Computed values

Task: estimate the PBE+D3 result for the (100) surface of Hg2In [I4/mmm] (3.7 Å film).
Answer: density of states within about 0.2 eV of the Fermi level 0.650 states/eV per atom

Task: estimate the LDA result for Al3P2As(11-20) [P3m1, #156] (5.9 Å film).
Answer: electron affinity 5.37 eV